Compound	Symmetry	Case	Functional	Result
Mn$_{2}$CoAl(110) slab	F-43m, cubic	slab: large	RPBE	E$_{ads}$(S) from RPBE -2.30 eV
Co$_{2}$VSe$_{3}$	P2$_{1}$/m, monoclinic	-	DFT-r2SCAN	density 5.49 g/cm^3; formation energy ΔE$_{cp}$ relative to the most competing phases 62 meV per atom; cohesive energy E$_{c}$ 4.13 eV atom⁻¹; density of states at the Fermi energy 0.10 per eV per atom